{"compound": "α-cristobalite SiO2(101) with a surface F concentration of 4.9 × 10¹⁴ atoms/cm²", "system": "etch step (*O)2SiF2 + CF3(g) → (*O)SiF2(CF3) + *O• (CF3• breaking the Si-O back bond, from the Si side; once the site has reacted with 1 HF), 1.63 nm² surface cell", "method": "r2SCAN+rVV10", "remark": "charges from the smooth valence density", "transition-state Bader charge q of the reacting oxygen atom [e]": -1.02, "transition-state Bader charge q of the reacting silicon atom [e]": 3.19, "transition-state Bader charge q of the reacting carbon atom [e]": 1.27}
{"compound": "reaction 1/3 [CuCl]3(g) + 1/4 (CH3)2NNH2(g) → Cu(s) + 1/4 CH2NH(g) + 1/4 HCN(g) + HCl(g)", "method": "r2SCAN+rVV10//rev-vdW-DF2", "remark": "this method missed its lab check, putting depositions too far uphill", "E_elec(products) − E_elec(reactants) [eV]": 0.29, "Gibbs free energy change at 200 °C for gaseous reactants and products each at 1 bar [eV]": -0.42, "Gibbs free energy change at 300 °C for gaseous reactants and products each at 1 bar [eV]": -0.54, "Gibbs free energy change at 400 °C for gaseous reactants and products each at 1 bar [eV]": -0.67}
{"compound": "amorphous phase of In-Ga-Zn-O with 1:4:1 cation stoichiometry", "system": "In atom (neighbours O at 2.08, 2.11, 2.12, 2.16 and 2.16 Å; nearest metal Ga at 3.10 Å; 5.75 Å from the defect) at an O vacancy holding one H (charge 0; as H on metal; the missing O was bonded to 1 In, 1 Ga and 1 Zn; nearest metals In at 1.9 Å, Ga at 1.9 Å, Zn at 2.3 Å, Ga at 3.5 Å and Ga at 3.7 Å)", "method": "LAK on r2SCAN geometries", "remark": "not checked against measurements; a learned potential made the glass; it may ionize in a larger cell; the isotropic part lacks core polarization; this form is never the stable one in HSE06", "isotropic ¹¹⁵In HFCC [MHz]": 284, "A_min(¹¹⁵In) (hyperfine principal value of smallest magnitude) [MHz]": 280, "middle eigenvalue of the In-115 hyperfine matrix (ordered by magnitude) [MHz]": 281, "¹¹⁵In hyperfine coupling tensor principal component (largest in magnitude) [MHz]": 290}
{"compound": "TiN(100) (clean surface)", "system": "surface Ti atom (bonded to H and 5 N, and to Si of the adsorbate; 0.1 Å below the adsorbate-free surface's top heavy atom) beside intact adsorbed SiH3, coverage = 0.86/nm2", "method": "RPBE ΔSCF on r2SCAN+rVV10 geometries", "remark": "its lab check passed, but had no case like this; its calibration, in a metal, may not carry over", "Ti 2p3/2 core-level binding energy relative to EF (calibrated against one experimental peak) [eV]": 454.87}
{"compound": "OH-terminated bixbyite In2O3(111) with a bridging OH density of 3.4 nm⁻²", "system": "O atom (in HO2; bonded to O, and to 2 In of the surface) of the adsorbed product of the step OH* + H2O2 → OOH* + H2O, coverage = 0.56/nm2", "method": "r2SCAN on r2SCAN+rVV10 geometries", "remark": "the product may have lower forms", "Bader effective charge of oxygen in the ground state [e]": -0.62}
{"compound": "amorphous phase of In-Ga-Zn-O with 3:1:1 cation stoichiometry", "system": "O atom (bonded to 2 In and 1 Ga; 1.59 Å from the defect) at interstitial H (charge -1; as a hydroxyl; nearest metals Ga at 2.4 Å, Zn at 2.5 Å, In at 2.6 Å, In at 2.8 Å and In at 2.9 Å)", "method": "HSE06 on r2SCAN geometries", "remark": "such values missed their lab check; a learned potential made the glass; it may ionize in a larger cell; metals trap two of the electrons, and in HSE06 such forms are almost never as stable as charge +1; includes a lasting rearrangement of the glass", "¹⁷O quadrupole coupling constant (C_Q) [MHz]": 2.92}
{"compound": "Ni2Al3", "space_group": "P-3m1", "system": "In migration by the vacancy mechanism, on Al's site, paired with a vacancy of Al, rich limits set by the pure elements or spontaneous vacancies, ignoring other compounds", "method": "PBEsol on r2SCAN geometries", "remark": "the same calculation in r2SCAN missed its lab check; an upper bound; diffusion in real samples may be far faster", "Ea for diffusion, equilibrium cv, Ni-rich [eV]": 2.66, "Ea for diffusion, equilibrium cv, Al-rich [eV]": 3.69}
{"compound": "sapphire (Al2O3)", "system": "substitutional carbon impurity at the aluminum site complexed with an oxygen monovacancy, spin-polarized, total moment 0 μB at charge state +3 and 1 μB at charge state +2, not the lowest-energy structure but a metastable one at charge state +2", "method": "r2SCAN", "remark": "it has rearranged away from the named sites; one charge is never the lowest (negative U); an unsure charge correction; such values missed their lab check", "full width at half maximum of the emission band at 0 K for electron capture at charge +3 [eV]": 0.71, "emission linewidth at 0 K for hole capture by the +2 charge state [eV]": 0.80}
{"compound": "amorphous In-Ga-Zn oxide (In:Ga:Zn = 1:3:6)", "system": "Ga atom (with a share of the trapped electrons; neighbours O at 1.86, 1.91 and 1.93 Å; nearest metal Ga at 2.43 Å; 2.82 Å from the defect) at an O vacancy holding one H (charge -1; as H on metal; the missing O was bonded to 1 Ga and 3 Zn; nearest metals Zn at 1.9 Å, Zn at 2.0 Å, Ga at 2.1 Å, Zn at 2.7 Å and Ga at 2.8 Å)", "method": "HSE06 on r2SCAN geometries", "remark": "such values missed their lab check; a learned potential made the glass; metals trap two of the electrons, and in HSE06 such forms are almost never as stable as charge +1", "C_Q (e²qQ/h) of ⁷¹Ga [MHz]": 23.2, "electric-field-gradient (EFG) asymmetry η": 0.16}
{"compound": "O-vacancy defect in a-In-Ga-Zn-O of metal composition In:Ga:Zn = 5:1:3 (atomic)", "method": "HSE06", "remark": "a learned potential made the glass; not checked against measurements", "sample-to-sample standard deviation of the long-range migration barrier out of the deepest site, charge state +2 [eV]": 0.18}
{"compound": "Ru(0001) + 1/4 ML O (hcp hollows, 2×2)", "system": "band of the antisymmetric deformation of CH3 bonded to Al (2 modes per cell) at the reacting site after the step AlMe3 → AlMe2* + Me*, cell area 1.0 nm²", "method": "PBEsol", "remark": "such values missed their lab check in r2SCAN+rVV10; the product may have lower forms", "intensity-weighted ⟨ν̃_harm⟩ [cm-1]": 1371}
{"compound": "β-Ga2O3", "space_group": "C2/m", "system": "Li on Ga's site next to Zn on Ga's site, charge 0, spin 1/2, on the Ga site with 4 O at a mean 1.84 Å and the Ga site with 4 O at a mean 1.84 Å, about C1 symmetry, nucleus: Ga with 6 O at 1.96 to 2.09 Å, 3.28 Å from the atom with the most spin", "method": "HSE06", "remark": "the sign means little, as η is near 1", "e²qQ/h for ⁶⁹Ga [MHz]": -13.5, "EFG asymmetry (Vxx − Vyy)/Vzz": 0.92}
{"compound": "monoclinic ZrO2", "space_group": "P21/c", "system": "Si on Zr's site next to Sr on Zr's site, charge -2, C1 symmetry, local vibrational mode: the highest of 3, mainly a stretch of O-Si", "method": "PBEsol at r2SCAN's lattice", "remark": "its lab check passed, but had no case like this; the structure may be metastable in r2SCAN", "harmonic wavenumber [cm-1]": 955}
{"compound": "Al(CH3)3 on Br-precovered Mo(321) (6.3 Br/nm²)", "system": "surface cell area 1.11 nm²", "method": "optB88-vdW//rev-vdW-DF2", "remark": "the same calculation in rev-vdW-DF2 missed its lab check on clean surfaces; an adsorbed state may be short-lived", "energy of adsorption (negative = exothermic) [eV]": -0.56, "adsorption energy penalty vs. the clean surface (positive = weaker binding) [eV]": 1.81}
{"compound": "abstraction RuF5(g) + CH3(g) → RuF4(g) + CH3F(g)", "method": "CCSD(T)//ωB97X-D3(BJ)", "remark": "the same calculation in ωB97M-V missed its lab check on activation energies; its basis overbinds saddles with such heavy atoms, so the barrier is probably too low", "activation enthalpy at 298 K (from separated reactants, quintet path) [kJ/mol]": -24.7}
{"compound": "(NH2 + H)/AlN(10-10) (1 NH2 per top Al site, 1 H per top N site)", "system": "etch step *Al + *NH2 + HCl(g) + H2O(g) → *Al-Cl + H2O(g) + NH3(g) (HCl turning NH2 into NH3, with H2O as the proton's relay), 0.93 nm² surface cell", "method": "rev-vdW-DF2//r2SCAN+rVV10", "remark": "not checked against measurements; a higher saddle may lie on the way; the saddle covers only a later part of the step; the saddle covers only part of the step", "E(TS) − E(adsorbed products) [eV]": 0.79}
{"compound": "F at a subsurface interstitial site of Al-terminated Al3Ti(110)", "system": "fluorine overlayer of 5.7 atoms/nm² (4 per cell), most loosely bound atom at its most stable interstitial site within a depth of 2.15 Å, others left adsorbed", "method": "r2SCAN+rVV10 on rescaled rev-vdW-DF2 geometries", "remark": "the same calculation in rev-vdW-DF2 missed its lab check on pure metals", "energy relative to the adsorbed state F* [eV]": 1.81}
{"compound": "cubic Y2O3", "space_group": "Ia-3", "system": "substitutional hafnium impurity at the yttrium site complexed with an oxygen monovacancy, defect charge +1, Y site with CN = 6, host d(Y–O) = 2.25–2.33 Å", "method": "r2SCAN", "remark": "the vacancy's electrons may be shared out unevenly", "Bader effective charge of an individual O atom at a distance of 3.3 Å from the defect center [e]": -1.47, "Bader effective charge of an individual Y atom at a distance of 3.6 Å from the defect center [e]": 2.20, "mean Bader charge per atom for 2 O atoms lying 3.6 Å from the defect center [e]": -1.48, "Bader effective charge of an individual O atom at a distance of 3.8 Å from the defect center [e]": -1.47, "Bader effective charge of an individual Y atom at a distance of 3.9 Å from the defect center [e]": 2.20, "mean Bader charge per atom for 2 Y atoms lying 4.0 Å from the defect center [e]": 2.21}
{"compound": "intermediate of the gas-phase ligand exchange Mo((CH3)3CN)2Cl2 + AlH3 → MoH((CH3)3CN)2Cl + AlH2Cl", "system": "total spin 0, having both the existing and the new bonds", "method": "r2SCAN-D4//ωB97X-D3(BJ)", "remark": "not checked against measurements", "enthalpy at 298 K with respect to the infinitely separated reactants [kJ/mol]": -124.8}
{"compound": "amorphous ternary oxide containing indium and gallium in a mole ratio of 1 to 2", "system": "O atom (bonded to 2 In and 1 Ga; 3.05 Å from the defect) at an O vacancy (charge +2; the missing O was bonded to 2 In and 1 Ga; nearest metals Ga at 2.0 Å, In at 2.1 Å, In at 2.5 Å, In at 3.0 Å and In at 3.2 Å)", "method": "r2SCAN", "remark": "not checked against measurements; a learned potential made the glass; without the cell's charged background, about 0.2 eV higher per unit of positive charge; with the core hole its sign may differ", "initial-state O 1s core-level binding energy shift relative to the O average in the defect-free film [eV]": 0.09, "defect-induced initial-state shift in the O 1s binding energy of the same atom [eV]": 0.30}
{"compound": "bare monoclinic-phase HfO2 (001) substrate", "system": "C atom (bonded to 3 H and Al; one of 2 alike) of intact adsorbed AlMe2Cl, coverage = 0.95/nm2", "method": "r2SCAN ΔSCF on r2SCAN+rVV10 geometries", "remark": "not checked against measurements; the surface is metastable, as it has a lower form; a bond of the surface opens", "C 1s CLS (reference: C bonded to 3 H and Al in AlMe2Cl gas) [eV]": -1.56, "ΔEIS(C 1s) vs. C bonded to 3 H and Al in gaseous AlMe2Cl [eV]": -0.59, "final-state part of the C 1s binding-energy shift vs. C bonded to 3 H and Al in gas-phase AlMe2Cl [eV]": -0.97}
{"compound": "gaseous Nb(NEt2)3", "system": "name: tris(diethylamido)niobium", "method": "G0W0@ωB97X-D3(BJ)//ωB97X-D3(BJ)", "remark": "not checked against measurements", "EB of occupied level 19 (numbered from the HOMO, degenerate levels grouped) [eV]": 15.3, "EB of occupied level 20 (numbered from the HOMO, degenerate levels grouped) [eV]": 15.5, "EB of occupied level 21 (numbered from the HOMO, degenerate levels grouped) [eV]": 15.8, "EB of occupied level 22 (numbered from the HOMO, degenerate levels grouped) [eV]": 18.7, "EB of occupied level 23 (numbered from the HOMO, degenerate levels grouped) [eV]": 19.7, "EB of occupied level 24 (numbered from the HOMO, degenerate levels grouped) [eV]": 20.4}
{"compound": "hafnon (HfSiO4)", "system": "substitutional phosphorus impurity at the silicon site complexed with a substitutional phosphorus impurity at the silicon site, charge +1, spin 1/2, about C1 symmetry, nucleus: Hf with 8 O at 2.10 to 2.37 Å, 3.52 Å from the atom with the most spin", "method": "HSE06", "remark": "this charge is never the stable one", "net unpaired spin inside the atomic Voronoi polyhedron [electrons]": 0.009, "integrated d spin density inside the atomic PAW sphere [electrons]": 0.009}
{"compound": "a Ga vacancy with added 2 H near the interface of Al2O3 on GaN(0001)", "system": "0.8 Å into the GaN from interface 1, the Ga face, (0001), of GaN against Al2O3", "method": "r2SCAN", "remark": "one site in one model; the defect moves or rebonds away from this site; includes a wider rearrangement of the stack; not checked against measurements", "binding energy of 2 H relative to free atoms (positive = bound), in charge state +4 before and after [eV]": 7.59, "binding energy of 2 H relative to free atoms (positive = bound), in charge state +3 before and after [eV]": 7.16, "binding energy of 2 H relative to free atoms (positive = bound), in charge state +2 before and after [eV]": 7.48, "binding energy w.r.t. 2 gas-phase H atoms (positive when bound), Fermi level at the valence band edge of GaN [eV]": 7.25}